DFT results

Crystal; Symmetry; Case; Functional; Remark; Result
ordered PbHf0.5Ti0.5O3; #25; +1.5% strain applied along the [010] axis; PBE; -; "longest Ti bond length in the first coordination shell 2.054 Å; avg. transverse strain ε_T -0.574 %"
InB6N7; Fmm2; -; GFN1-xTB (tight binding); -; calculated E_g (direct) 2.212 eV
As8Te9; R-3m; -; LAK; -; DOS near E_F (about ±0.4 eV) 0.162 states/eV per atom
SnSi5Ge6; #115; shear strain of +3.38% between the [110] and [001] directions; PBEsol; -; "strain energy 4.807 meV/atom; shear stress σ_s 2.017 GPa"
ordered Hf0.25Ti0.75N; #65; shear strain of +1.5% between the [100] and [010] directions; LDA; -; calculated VBM–CBM gap 0.00 eV
MnBr2; #12; -; rev-vdW-DF2; -; "minimum distance from Br to its nearest neighbors 2.673 Å; longest Br bond length in the first coordination shell 2.684 Å"
SnGeSeTe; Pmc21; +2% biaxial strain in the (100) plane, other dimensions held; rev-vdW-DF2; doubtful: the gap is so narrow that the bands may be inverted; average electron effective mass 0.23 m₀
Hf2PtS5Se; -; 2D form, +2% in-plane uniaxial strain perpendicular to the shortest lattice vector, other dimensions fixed; HSE06@PBE; -; calculated E_g (direct) 2.107 eV
Sr3ZrTiO7; #107; -; PBEsol; -; m_h* (harmonic average over directions) 1.401 m₀
Sr7NiPt2O12; #155; -; PBE+U; -; maximum spin magnetic moment on a single atom 1.780 μ_B
BaZn2Ga2; #129; -; SevenNet-l3i5 (machine-learned potential); -; formation energy -0.36 eV atom⁻¹
Hf5SnN6; #12; -; MACE-MPA-0 (machine-learned potential); -; cell volume per atom 12.1 A^3/atom